Σ99 (771)[1-10] symmetric tilt grain boundary in fcc Cu, uniaxial strain along the GB normal at 0 K with no lateral strain, 66-site bicrystal supercell, shortest dimension 2.5 Å, 12 Å between GBs, E_cut = 450 eV, zero strain at the clean bicrystal length, positive in tension by r²SCAN (remark: a lower structure of the boundary exists) → normal stress at 0% strain 0.4 GPa, normal stress at 3% strain 5.9 GPa, normal stress at 6% strain 9.7 GPa
Σ13 (431)[-111] symmetric tilt grain boundary in bcc Mo, uniaxial strain along the GB normal at 0 K with no lateral strain, 40-site bicrystal supercell, shortest dimension 2.7 Å, 13 Å between GBs, E_cut = 450 eV, zero strain at the clean bicrystal length, positive in tension by RPBE → normal stress at 0% strain -0.3 GPa, normal stress at 3% strain 8.6 GPa, normal stress at 6% strain 15.8 GPa, normal stress at 9% strain 21.4 GPa, normal stress at 12% strain 25.4 GPa, normal stress at 13.5% strain 26.5 GPa
perfect bcc lattice of tungsten, (112) planes pulled apart along their normal at 0 K, in-plane lattice constrained, no shear, smallest repeat cell with slip ruled out, positive for tension by PBEsol → normal stress at 0% strain -0.3 GPa, normal stress at 3% strain 13.7 GPa, normal stress at 6% strain 24.8 GPa, normal stress at 9% strain 33.6 GPa, normal stress at 12% strain 39.6 GPa, normal stress at 15% strain 43.7 GPa
the Σ7 (21-30)[0001] symmetric tilt grain boundary in hcp Ru, pulled along its normal at 0 K with the lateral lattice held, 54-site bicrystal 4.3 Å across at its narrowest with boundaries 12 Å apart, 450 eV cutoff, strain counted from the clean bicrystal's length, tension positive by RPBE (remark: not fully relaxed) → normal stress at 13.5% strain 18.2 GPa, normal stress at 15% strain 18.3 GPa
interstitial B at the Σ5 (310)[001] symmetric tilt grain boundary in CsCl-type NiAl, 112-site bicrystal, 5.7 Å wide at its narrowest, GBs every 13 Å, one B atom per 0.52 nm² of GB, strained along the GB normal at 0 K with lateral lattice constants fixed, ε = 0 at the pristine bicrystal length, positive = tensile by r²SCAN → normal stress at 18% strain 23.4 GPa
substitutional Th at the Σ5(210)[001] symmetric tilt grain boundary in fcc Ir, 30-site bicrystal, 3.9 Å wide at its narrowest, GBs every 13 Å, one Th atom per 0.17 nm² of GB, strained along the GB normal at 0 K with lateral lattice constants fixed, ε = 0 at the pristine bicrystal length, positive = tensile by r²SCAN (remark: not fully relaxed) → normal stress at 24% strain 15.5 GPa
Pb on Al sites at the Σ9 (221)[1-10] STGB in fcc Al, 80-site bicrystal, 5.6 Å wide at its narrowest, GBs every 14 Å, one Pb atom per 0.48 nm² of GB, strained along the GB normal at 0 K with lateral lattice constants fixed, ε = 0 at the pristine bicrystal length, positive = tensile by r²SCAN (remark: a rearranged structure's, as it has already given way in part) → normal stress at 6% strain 2.8 GPa, normal stress at 9% strain 5.2 GPa, normal stress at 12% strain 4.7 GPa, normal stress at 15% strain 5.2 GPa, normal stress at 18% strain 5.5 GPa, normal stress at 18.75% strain 4.6 GPa
perfect CsCl-structured RuAl, (111) planes pulled apart along their normal at 0 K, in-plane lattice constrained, no shear, smallest repeat cell with slip ruled out, positive for tension by r²SCAN → normal stress at 18% strain 32.2 GPa, normal stress at 21% strain 32.9 GPa, normal stress at 24% strain 33.3 GPa, normal stress at 27% strain 33.2 GPa, normal stress at 30% strain 33.3 GPa, normal stress at 30.75% strain 33.3 GPa